Simulation summary

| crystal | space group | theory | result |
|---|---|---|---|
| monoclinic Ce$_5$Hf$_2$O$_{12}$ | C2/m | r²SCAN+U | orbital-resolved DOS at E$_F$ for Ce 5d (eV⁻¹ per Ce atom) 0.019; orbital-resolved DOS at E$_F$ for Ce 4f (eV⁻¹ per Ce atom) 3.07; orbital-resolved DOS at E$_F$ for Hf 5d (eV⁻¹ per Hf atom) 0.008; orbital-resolved DOS at E$_F$ for O 2p (eV⁻¹ per O atom) 0.031 |
| tetragonal V$_5$Mo$_4$Zn | P4/mmm | r2SCAN meta-GGA | orbital-resolved DOS at E$_F$ for V 3d (eV⁻¹ per V atom) 0.73; orbital-resolved DOS at E$_F$ for Mo 4d (eV⁻¹ per Mo atom) 0.46; orbital-resolved DOS at E$_F$ for Zn 3d (eV⁻¹ per Zn atom) 0.021 |
| orthorhombic BaLaAg$_3$ | Cmcm | r2SCAN meta-GGA | orbital-resolved DOS at E$_F$ for Ba 5d (eV⁻¹ per Ba atom) 0.60; orbital-resolved DOS at E$_F$ for La 5d (eV⁻¹ per La atom) 1.36; orbital-resolved DOS at E$_F$ for La 4f (eV⁻¹ per La atom) 0.12; orbital-resolved DOS at E$_F$ for Ag 4d (eV⁻¹ per Ag atom) 0.030 |
| tetragonal CrNi$_6$Ir | I4/mmm | r2SCAN meta-GGA | orbital-resolved DOS at E$_F$ for Cr 3d (eV⁻¹ per Cr atom) 1.06; orbital-resolved DOS at E$_F$ for Ni 3d (eV⁻¹ per Ni atom) 1.32; orbital-resolved DOS at E$_F$ for Ir 5d (eV⁻¹ per Ir atom) 0.67 |
| orthorhombic Zr$_2$Al$_5$Si | Pbam | r2SCAN meta-GGA | orbital-resolved DOS at E$_F$ for Zr 4d (eV⁻¹ per Zr atom) 0.84; orbital-resolved DOS at E$_F$ for Al 3p (eV⁻¹ per Al atom) 0.26; orbital-resolved DOS at E$_F$ for Si 3p (eV⁻¹ per Si atom) 0.25 |
| tetragonal PuMo$_2$Si$_2$C | P4/mmm | r2SCAN meta-GGA | orbital-resolved DOS at E$_F$ for Pu 6d (eV⁻¹ per Pu atom) 0.14; orbital-resolved DOS at E$_F$ for Pu 5f (eV⁻¹ per Pu atom) 0.60; orbital-resolved DOS at E$_F$ for Mo 4d (eV⁻¹ per Mo atom) 0.42; orbital-resolved DOS at E$_F$ for Si 3p (eV⁻¹ per Si atom) 0.11; orbital-resolved DOS at E$_F$ for C 2p (eV⁻¹ per C atom) 0.080 |
| tetragonal La$_5$In$_4$Ge | P4/mmm | r2SCAN meta-GGA | orbital-resolved DOS at E$_F$ for La 5d (eV⁻¹ per La atom) 0.60; orbital-resolved DOS at E$_F$ for La 4f (eV⁻¹ per La atom) 0.067; orbital-resolved DOS at E$_F$ for In 5s (eV⁻¹ per In atom) 0.040; orbital-resolved DOS at E$_F$ for In 5p (eV⁻¹ per In atom) 0.24; orbital-resolved DOS at E$_F$ for Ge 4s (eV⁻¹ per Ge atom) 0.041; orbital-resolved DOS at E$_F$ for Ge 4p (eV⁻¹ per Ge atom) 0.25 |
| Pt2CuZn5 | I4/mmm | r2SCAN meta-GGA | orbital-resolved DOS at E$_F$ for Pt 5d (eV⁻¹ per Pt atom) 0.29; orbital-resolved DOS at E$_F$ for Cu 3d (eV⁻¹ per Cu atom) 0.090; orbital-resolved DOS at E$_F$ for Zn 3d (eV⁻¹ per Zn atom) 0.008 |
| orthorhombic CaIr$_5$P$_2$ | Immm | r2SCAN meta-GGA | orbital-resolved DOS at E$_F$ for Ca 3d (eV⁻¹ per Ca atom) 0.14; orbital-resolved DOS at E$_F$ for Ir 5d (eV⁻¹ per Ir atom) 0.59; orbital-resolved DOS at E$_F$ for P 3p (eV⁻¹ per P atom) 0.16 |
| Ti4InGe7 | I-4m2 | r2SCAN meta-GGA | orbital-resolved DOS at E$_F$ for Ti 3d (eV⁻¹ per Ti atom) 0.58; orbital-resolved DOS at E$_F$ for In 5s (eV⁻¹ per In atom) 0.007; orbital-resolved DOS at E$_F$ for In 5p (eV⁻¹ per In atom) 0.063; orbital-resolved DOS at E$_F$ for Ge 4s (eV⁻¹ per Ge atom) 0.007; orbital-resolved DOS at E$_F$ for Ge 4p (eV⁻¹ per Ge atom) 0.077 |
| monoclinic Sc$_6$RuAl$_3$ | P2$_1$/m | r2SCAN meta-GGA | orbital-resolved DOS at E$_F$ for Sc 3d (eV⁻¹ per Sc atom) 0.70; orbital-resolved DOS at E$_F$ for Ru 4d (eV⁻¹ per Ru atom) 0.15; orbital-resolved DOS at E$_F$ for Al 3p (eV⁻¹ per Al atom) 0.23 |
| Sc5Zn4In | P4/mmm | r2SCAN meta-GGA | orbital-resolved DOS at E$_F$ for Sc 3d (eV⁻¹ per Sc atom) 0.99; orbital-resolved DOS at E$_F$ for Zn 3d (eV⁻¹ per Zn atom) 0.018; orbital-resolved DOS at E$_F$ for In 5s (eV⁻¹ per In atom) 0.011; orbital-resolved DOS at E$_F$ for In 5p (eV⁻¹ per In atom) 0.18 |
| orthorhombic Sc$_3$Cu$_4$Ge$_2$Si$_2$ | Immm | r2SCAN meta-GGA | orbital-resolved DOS at E$_F$ for Sc 3d (eV⁻¹ per Sc atom) 0.39; orbital-resolved DOS at E$_F$ for Cu 3d (eV⁻¹ per Cu atom) 0.074; orbital-resolved DOS at E$_F$ for Ge 4s (eV⁻¹ per Ge atom) 0.014; orbital-resolved DOS at E$_F$ for Ge 4p (eV⁻¹ per Ge atom) 0.22; orbital-resolved DOS at E$_F$ for Si 3p (eV⁻¹ per Si atom) 0.082 |
| tetragonal La$_2$Ni$_3$ZnAs$_4$ | P$\bar{4}$m2 | r2SCAN meta-GGA | orbital-resolved DOS at E$_F$ for La 5d (eV⁻¹ per La atom) 0.23; orbital-resolved DOS at E$_F$ for La 4f (eV⁻¹ per La atom) 0.11; orbital-resolved DOS at E$_F$ for Ni 3d (eV⁻¹ per Ni atom) 0.57; orbital-resolved DOS at E$_F$ for Zn 3d (eV⁻¹ per Zn atom) 0.011; orbital-resolved DOS at E$_F$ for As 4s (eV⁻¹ per As atom) 0.037; orbital-resolved DOS at E$_F$ for As 4p (eV⁻¹ per As atom) 0.28 |
| orthorhombic Pt$_{14}$AuIn | Amm2 | r2SCAN meta-GGA | orbital-resolved DOS at E$_F$ for Pt 5d (eV⁻¹ per Pt atom) 1.47; orbital-resolved DOS at E$_F$ for Au 5d (eV⁻¹ per Au atom) 0.24; orbital-resolved DOS at E$_F$ for In 5s (eV⁻¹ per In atom) 0.088; orbital-resolved DOS at E$_F$ for In 5p (eV⁻¹ per In atom) 0.16 |
| orthorhombic TaVW$_3$ | Cmcm | r2SCAN meta-GGA | orbital-resolved DOS at E$_F$ for Ta 5d (eV⁻¹ per Ta atom) 0.43; orbital-resolved DOS at E$_F$ for V 3d (eV⁻¹ per V atom) 0.55; orbital-resolved DOS at E$_F$ for W 5d (eV⁻¹ per W atom) 0.35 |
| LaInAl | P-6m2 | r2SCAN meta-GGA | orbital-resolved DOS at E$_F$ for La 5d (eV⁻¹ per La atom) 0.94; orbital-resolved DOS at E$_F$ for La 4f (eV⁻¹ per La atom) 0.057; orbital-resolved DOS at E$_F$ for In 5s (eV⁻¹ per In atom) 0.011; orbital-resolved DOS at E$_F$ for In 5p (eV⁻¹ per In atom) 0.20; orbital-resolved DOS at E$_F$ for Al 3p (eV⁻¹ per Al atom) 0.23 |
| monoclinic PdAu$_4$ | C2/m | r2SCAN meta-GGA | orbital-resolved DOS at E$_F$ for Pd 4d (eV⁻¹ per Pd atom) 0.32; orbital-resolved DOS at E$_F$ for Au 5d (eV⁻¹ per Au atom) 0.082 |
| rhombohedral Ca$_3$Rh$_8$In | R3m | r2SCAN meta-GGA | orbital-resolved DOS at E$_F$ for Ca 3d (eV⁻¹ per Ca atom) 0.11; orbital-resolved DOS at E$_F$ for Rh 4d (eV⁻¹ per Rh atom) 1.20; orbital-resolved DOS at E$_F$ for In 5s (eV⁻¹ per In atom) 0.074; orbital-resolved DOS at E$_F$ for In 5p (eV⁻¹ per In atom) 0.077 |
| VMoMn4 | C2 | r2SCAN meta-GGA | orbital-resolved DOS at E$_F$ for V 3d (eV⁻¹ per V atom) 0.98; orbital-resolved DOS at E$_F$ for Mo 4d (eV⁻¹ per Mo atom) 0.85; orbital-resolved DOS at E$_F$ for Mn 3d (eV⁻¹ per Mn atom) 0.54 |
| AgGa3Al6 | Cmc21 | r2SCAN meta-GGA | orbital-resolved DOS at E$_F$ for Ag 4d (eV⁻¹ per Ag atom) 0.056; orbital-resolved DOS at E$_F$ for Ga 4s (eV⁻¹ per Ga atom) 0.074; orbital-resolved DOS at E$_F$ for Ga 4p (eV⁻¹ per Ga atom) 0.30; orbital-resolved DOS at E$_F$ for Al 3p (eV⁻¹ per Al atom) 0.24 |
| hexagonal ThBeSn | P6$_3$/mmc | r2SCAN meta-GGA | orbital-resolved DOS at E$_F$ for Th 6d (eV⁻¹ per Th atom) 0.28; orbital-resolved DOS at E$_F$ for Th 5f (eV⁻¹ per Th atom) 0.15; orbital-resolved DOS at E$_F$ for Sn 5s (eV⁻¹ per Sn atom) 0.001; orbital-resolved DOS at E$_F$ for Sn 5p (eV⁻¹ per Sn atom) 0.036 |
| rhombohedral LaHf$_2$Ni$_9$ | R$\bar{3}$m | r2SCAN meta-GGA | orbital-resolved DOS at E$_F$ for La 5d (eV⁻¹ per La atom) 0.30; orbital-resolved DOS at E$_F$ for La 4f (eV⁻¹ per La atom) 0.059; orbital-resolved DOS at E$_F$ for Hf 5d (eV⁻¹ per Hf atom) 0.45; orbital-resolved DOS at E$_F$ for Ni 3d (eV⁻¹ per Ni atom) 0.73 |
| tetragonal YPd$_6$Sn | P4/mmm | r2SCAN meta-GGA | orbital-resolved DOS at E$_F$ for Y 4d (eV⁻¹ per Y atom) 0.18; orbital-resolved DOS at E$_F$ for Pd 4d (eV⁻¹ per Pd atom) 0.11; orbital-resolved DOS at E$_F$ for Sn 5s (eV⁻¹ per Sn atom) 0.023; orbital-resolved DOS at E$_F$ for Sn 5p (eV⁻¹ per Sn atom) 0.25 |